DFT results

Crystal, Case, Method, Remark, Result
O_i point defect near the interface of a-Al2O3 on a-InGa3Zn2O8, "d = 0.2 Å from interface 1 (a-Al2O3 side), Ga_1O_1 neighbour shell at q = +1, Ga_2Zn_1 at q = -2", HISS, one site in one model; a metastable level in HSE06; its depth differs with its charge; the same calculation in HSE06 missed its lab check, 0/-1 trap level above the valence band edge of amorphous InGa3Zn2O8 3.10 eV; -1/-2 trap level above the valence band edge of amorphous InGa3Zn2O8 2.47 eV
unpassivated Ge(111)-2×2 surface with germanium adatoms, "reaction InCl3(g) → InCl2* + Cl* (dissociative adsorption; InCl2 goes to the Ge rest atom and Cl to the Ge adatom) at an adatom and the nearest rest atom (bare Ge and bare Ge), surface supercell of 1.66 nm²", r2SCAN+rVV10, -, "ΔE_ZPE of adsorption, prior to reaction 0.02 eV; ΔZPE of reaction (separated reactants → product) 0.03 eV"